DFT results

At the r2SCAN level, Te_I^{0} in Cs4HITe [I4mm] (35-atom cell) shows a cell spin magnetic moment of 1 Bohr magnetons and a maximum spin magnetic moment on a single atom of 0.132 Bohr magnetons.
According to PBEsol+SOC, Na_Si in α-quartz silicon dioxide (1 in 9) has a cell spin magnetic moment of 1 Bohr magnetons, a maximum spin magnetic moment on a single atom of 0.383 Bohr magnetons and a maximum absolute local orbital moment of 0.002 Bohr magnetons.
At the r²SCAN+D3(BJ) level, Zr_Ta in cubic potassium tantalum oxide (1 in 8) (remark: doubtful) shows a cell spin magnetic moment of 0.333 Bohr magnetons and a maximum spin magnetic moment on a single atom of 0.032 Bohr magnetons.
According to LDA, B_C in BaCF2O3Zn [P6_3/m] (25% B) has a cell spin magnetic moment of 0.995 Bohr magnetons and a maximum spin magnetic moment on a single atom of 0.162 Bohr magnetons.
At the PBEsol level, Rh_Ta in M'-type yttrium tantalate (1 in 4) shows a cell spin magnetic moment of 2 Bohr magnetons and a maximum spin magnetic moment on a single atom of 0.848 Bohr magnetons.
According to PBEsol, V_Ge^{0} (site 1 of 2) in Ge2O8ScTa [I-4m2] (24-atom cell) has a cell spin magnetic moment of 4 Bohr magnetons.
According to LDA, Sn_P in strontium diphosphate [C2/m] (25% Sn) has a cell spin magnetic moment of 0.999 Bohr magnetons and a maximum spin magnetic moment on a single atom of 0.171 Bohr magnetons.
At the r2SCAN level, Co_Ga in IGZO [R3m] (1 in 4) (remark: doubtful) shows a cell spin magnetic moment of 2 Bohr magnetons and a maximum spin magnetic moment on a single atom of 1.764 Bohr magnetons.
At the PBEsol level, a neutral Mo vacancy in MgZnMo2N4 [P-3m1] (32-atom cell) (remark: doubtful: the moment doesn't fit the electron count, so bands are partly filled on this k-mesh) shows a cell spin magnetic moment of 0.676 Bohr magnetons and a maximum spin magnetic moment on a single atom of 0.095 Bohr magnetons.
At the PBEsol level, Mn_Cu in stannite copper cadmium tin selenide [I-42m] (1 in 10) (remark: doubtful: the moment doesn't fit the electron count, so bands are partly filled on this k-mesh) shows a cell spin magnetic moment of 4.37 Bohr magnetons and a maximum spin magnetic moment on a single atom of 3.997 Bohr magnetons.
At the LDA level, a neutral In vacancy (site 2 of 5) in In5Al3As8 [Cm] (32-atom cell) (remark: doubtful) shows a cell spin magnetic moment of 0.494 Bohr magnetons and a maximum spin magnetic moment on a single atom of 0.334 Bohr magnetons.
At the r2SCAN level, Cu_i^{0} in cubic potassium bismuthide (32-atom cell) (remark: doubtful: the moment doesn't fit the electron count, so bands are partly filled on this k-mesh) shows a cell spin magnetic moment of 0.500 Bohr magnetons and a maximum spin magnetic moment on a single atom of 0.038 Bohr magnetons.
According to LDA, As_Se (site 2 of 2) in KLi2RbSe2 [P4mm] (1 in 8) has a cell spin magnetic moment of 0.999 Bohr magnetons and a maximum spin magnetic moment on a single atom of 0.285 Bohr magnetons.
According to PBEsol, Cs2Fe2TeI7 [P1] (far pair) (remark: not the ground state) has a cell spin magnetic moment of 18 Bohr magnetons, a maximum spin magnetic moment on a single atom of 3.447 Bohr magnetons and a pair binding energy (negative = bound) of 0.038 eV.
According to N12, Sb_Cr in L12 CrPt3 [Pm-3m] (1 in 8) (remark: doubtful) has a cell spin magnetic moment of 19.76 Bohr magnetons.
At the r²SCAN+rVV10 level, Ni_Cr in CrF6MgRb [P312] (1 in 6) (remark: doubtful: the moment doesn't fit the electron count, so bands are partly filled on this k-mesh) shows a cell spin magnetic moment of 16.79 Bohr magnetons and a maximum spin magnetic moment on a single atom of 2.501 Bohr magnetons.
At the LMBJ level, Au_Hf in zircon-type hafnium orthosilicate (1 in 8) shows a cell spin magnetic moment of 1 Bohr magnetons and a maximum spin magnetic moment on a single atom of 0.395 Bohr magnetons.
At the PBEsol+U level, Al_Mn (site 2 of 2) in α-manganese molybdate (12.5% Al) (remark: not the ground state) shows a cell spin magnetic moment of 34 Bohr magnetons and a maximum spin magnetic moment on a single atom of 4.593 Bohr magnetons.
At the r2SCAN level, Bi_Sn in CoCuSnTi [F-43m] (1 in 8) (remark: doubtful: the moment doesn't fit the electron count, so bands are partly filled on this k-mesh) shows a cell spin magnetic moment of 1.228 Bohr magnetons and a maximum spin magnetic moment on a single atom of 0.827 Bohr magnetons.
At the rMS-RPBEl level, Nb_Sb in CuSSb [Pnma] (1 in 8) (remark: doubtful: the moment doesn't fit the electron count, so bands are partly filled on this k-mesh) shows a cell spin magnetic moment of 1.843 Bohr magnetons and a maximum spin magnetic moment on a single atom of 1.254 Bohr magnetons.
According to r2SCAN, Ni_Cu in CuF2O3W [P2_1/m] (1 in 4) has a cell spin magnetic moment of 5 Bohr magnetons and a maximum spin magnetic moment on a single atom of 1.732 Bohr magnetons.
At the TASK level, S_Se (next to 1 Mn and 3 Sb) in MnSb4Se7 [C2/m] (1 in 21) (remark: not the ground state) shows a cell spin magnetic moment of 15 Bohr magnetons and a maximum spin magnetic moment on a single atom of 4.500 Bohr magnetons.
According to r²SCAN+D3(BJ), Y_Zr in I6RuZr [P31m] (1 in 6) has a cell spin magnetic moment of 1 Bohr magnetons and a maximum spin magnetic moment on a single atom of 0.229 Bohr magnetons.
According to optB88-vdW, Sb_Te (site 1 of 3) in Al4Ga4Se5Te3 [P3m1] (1 in 9) (remark: doubtful) has a cell spin magnetic moment of 0.001 Bohr magnetons and a maximum spin magnetic moment on a single atom of 0.000 Bohr magnetons.